Simulation summary

PBEsol gives In-substituted wurtzite GaN (16.7% cation-site substitution) (Ga40In8N48 SQS (one configuration), (0001) film strained biaxially by +1%, homogeneous +P to -P or reverse switching through the layered hexagonal structure) (remark: the same calculation in r2SCAN+rVV10 missed its lab check; real films switch at far lower fields) an intrinsic switching field from the maximum slope of the energy path, forward of 38.9 MV/cm and an intrinsic coercive field from the maximum slope of the switching path, backward of 38.8 MV/cm.
LDA predicts that Mg/Zr co-substituted wurtzite GaN with cation-site fractions of 16.7% Mg and 16.7% Zr (Ga32Mg8Zr8N48 SQS (one configuration), (0001) film strained biaxially by 0%, homogeneous +P to -P or reverse switching through the layered hexagonal structure) (remark: the same calculation in r2SCAN+rVV10 missed its lab check; real films switch at far lower fields) has an intrinsic switching field from the maximum slope of the energy path, forward of 26.9 MV/cm and an intrinsic coercive field from the maximum slope of the switching path, backward of 27.0 MV/cm.
r2SCAN+rVV10 gives Pca2₁ HfO2 with 6.25% Lu on cation sites, compensated by vacancies on 1.56% of O sites ((111) film, -2% biaxial strain, Hf30Lu2O63 SQS cell, homogeneous polarization switching via Pbcm with O crossing the cation planes) (remark: this method missed its lab check; real films switch at far lower fields) an intrinsic switching field from the maximum slope of the energy path, forward of 18.9 MV/cm and an intrinsic coercive field from the maximum slope of the switching path, backward of 18.4 MV/cm.
r2SCAN predicts that Si-doped polar orthorhombic (Pca2_1) Hf0.5Zr0.5O2 with Si on 6.25% of the cation sites and uncompensated vacancies on 1.56% of the O sites (unstressed, a single quasi-random Hf15Zr15Si2O63 supercell, uniform P reversal in which polar and spacer layers trade places) (remark: the same calculation in r2SCAN+rVV10 missed its lab check; real films switch at far lower fields) has an intrinsic switching field from the maximum slope of the energy path, forward of 35.6 MV/cm and an intrinsic coercive field from the maximum slope of the switching path, backward of 19.3 MV/cm.
r2SCAN predicts that ZrO2, polar orthorhombic phase (Pca21) ((101) orientation, +1% biaxial strain, uniform P reversal, SA pathway (O across the cation planes) via Pbcm) (remark: the same calculation in r2SCAN+rVV10 missed its lab check; real films switch at far lower fields) has an intrinsic switching field from the maximum slope of the energy path, forward of 15.8 MV/cm and an intrinsic coercive field from the maximum slope of the switching path, backward of 15.8 MV/cm.
r2SCAN gives Pca2₁ Hf0.25Zr0.75O2 with 6.25% Sr on cation sites, compensated by vacancies on 3.12% of O sites (σ = 0, Zr23Hf7Sr2O62 SQS (one configuration), homogeneous P reversal through Pbcm, O anions traversing the metal planes) (remark: the same calculation in r2SCAN+rVV10 missed its lab check; real films switch at far lower fields) an intrinsic switching field from the maximum slope of the energy path, forward of 16.7 MV/cm and an intrinsic coercive field from the maximum slope of the switching path, backward of 16.7 MV/cm.
r2SCAN gives polar orthorhombic (Pca21) ZrO2 with Sr on 3.12% of the cation sites and Ta on 6.25% of the cation sites (stress-free, one quasi-random Zr29Ta2SrO64 cell, uniform polarization reversal through the tetragonal structure) (remark: the same calculation in r2SCAN+rVV10 missed its lab check; real films switch at far lower fields) an intrinsic switching field from the maximum slope of the energy path, forward of 11.1 MV/cm and an intrinsic coercive field from the maximum slope of the switching path, backward of 9.7 MV/cm.
r2SCAN predicts that ferroelectric orthorhombic HfO2 (space group Pca21) with 1.56% of the anion sites occupied by S (polarization flipped uniformly in a stress-free Hf32O63S cell, Pbcm route with oxygen moving to the other side of the cation planes) (remark: the same calculation in r2SCAN+rVV10 missed its lab check; real films switch at far lower fields) has an intrinsic switching field from the maximum slope of the energy path, forward of 16.9 MV/cm and an intrinsic coercive field from the maximum slope of the switching path, backward of 16.9 MV/cm.
LDA gives Zn/Si co-substituted wurtzite AlN with cation-site fractions of 16.7% Zn and 16.7% Si (Al32Zn8Si8N48 SQS (one configuration), (0001) film strained biaxially by -1%, homogeneous +P to -P or reverse switching through the layered hexagonal structure) (remark: the same calculation in r2SCAN+rVV10 missed its lab check; real films switch at far lower fields) an intrinsic switching field from the maximum slope of the energy path, forward of 45.3 MV/cm and an intrinsic coercive field from the maximum slope of the switching path, backward of 46.3 MV/cm.
LDA gives Hf0.5Zr0.5O2, polar orthorhombic phase (Pca21) ((011)-oriented film at +2% epitaxial strain, biaxial, one Hf16Zr16O64 special quasirandom structure, uniform switching in which polar layers become spacers and vice versa) (remark: the same calculation in r2SCAN+rVV10 missed its lab check; real films switch at far lower fields) an intrinsic switching field from the maximum slope of the energy path, forward of 13.9 MV/cm and an intrinsic coercive field from the maximum slope of the switching path, backward of 14.1 MV/cm.
LDA predicts that Sr/Mo co-substituted Pca2₁ HfO2 (Sr on 6.25% of cation sites, Mo on 6.25% of cation sites) (unstressed, a single quasi-random Hf28Sr2Mo2O64 supercell, uniform P reversal in which polar and spacer layers trade places) (remark: the same calculation in r2SCAN+rVV10 missed its lab check; real films switch at far lower fields) has an intrinsic switching field from the maximum slope of the energy path, forward of 8.8 MV/cm and an intrinsic coercive field from the maximum slope of the switching path, backward of 12.6 MV/cm.
r2SCAN predicts that Pca2₁ HfO2 with 6.25% Sc on cation sites, compensated by vacancies on 1.56% of O sites ((111)-oriented film at -1% epitaxial strain, biaxial, one Hf30Sc2O63 special quasirandom structure, uniform switching in which polar layers become spacers and vice versa) (remark: the same calculation in r2SCAN+rVV10 missed its lab check; real films switch at far lower fields) has an intrinsic switching field from the maximum slope of the energy path, forward of 15.5 MV/cm and an intrinsic coercive field from the maximum slope of the switching path, backward of 13.7 MV/cm.
r2SCAN gives polar orthorhombic (Pca21) HfO2 with N on 3.12% of the anion sites and compensating vacancies on 1.56% of the O sites ((001) film at -2% biaxial strain, Hf32O61N2 cell, uniform polarization reversal with oxygen crossing the cation planes, through Pbcm) (remark: the same calculation in r2SCAN+rVV10 missed its lab check; real films switch at far lower fields) an intrinsic switching field from the maximum slope of the energy path, forward of 23.2 MV/cm and an intrinsic coercive field from the maximum slope of the switching path, backward of 21.2 MV/cm.
LDA predicts that Ca/Hf co-substituted wurtzite Al0.75Sc0.25N with cation-site fractions of 4.17% Ca and 4.17% Hf (stress-free, single Al32Sc12Hf2Ca2N48 special quasirandom structure, collective polarization reversal through the hexagonal-BN-like intermediate) (remark: the same calculation in r2SCAN+rVV10 missed its lab check; real films switch at far lower fields) has an intrinsic switching field from the maximum slope of the energy path, forward of 10.3 MV/cm and an intrinsic coercive field from the maximum slope of the switching path, backward of 8.4 MV/cm.
PBEsol predicts that Li/Hf co-substituted wurtzite AlN with cation-site fractions of 2.08% Li and 4.17% Hf (stress-free, single Al45Hf2LiN48 special quasirandom structure, collective polarization reversal through the hexagonal-BN-like intermediate) (remark: the same calculation in r2SCAN+rVV10 missed its lab check; real films switch at far lower fields) has an intrinsic switching field from the maximum slope of the energy path, forward of 21.7 MV/cm and an intrinsic coercive field from the maximum slope of the switching path, backward of 21.6 MV/cm.
r2SCAN predicts that orthorhombic ZrO2 (Pca21, No. 29) with 6.25% of its cations replaced by Al, one (001) cation plane being filled before the adjacent one is started, and 1.56% of its O sites left vacant to balance the charge (polarization flipped uniformly in a stress-free Zr30Al2O63 cell, Pbcm route with oxygen moving to the other side of the cation planes) (remark: the same calculation in r2SCAN+rVV10 missed its lab check; real films switch at far lower fields) has an intrinsic switching field from the maximum slope of the energy path, forward of 11.1 MV/cm and an intrinsic coercive field from the maximum slope of the switching path, backward of 11.1 MV/cm.